| Formula | Symmetry | Functional | Result |
|---|---|---|---|
| AlCoO3 | R-3 | r²SCAN+U | bulk modulus K 262 GPa |
| KSnS2 | C2/m | r2SCAN | formation energy -0.84 eV/atom |
| ThLaPN4 | P21/m | an optimally tuned hybrid (PBE-based) | short-range HFX fraction αSR (tuned) 19.8 %; mean-square spread of the Wannier orbital chosen for optimal tuning 2.03 Å² |
| MnAgSbO6 | P312 | PBE | magnetic moment 0.14 μ_B/atom |